First-principles data

transition-state theory on optB88-vdW//r2SCAN+rVV10 gives TiBr4 adsorbed on a full inhibitor layer of aniline (bound by aniline → C6H6N* + ½ H2; 4.5 per nm²) on bare TiN(100) (1.78 nm² cell) (remark: not checked against measurements; with estimated vibrations) a log10 of the rate constant of molecular desorption in s⁻¹ (250 °C) of 12.7.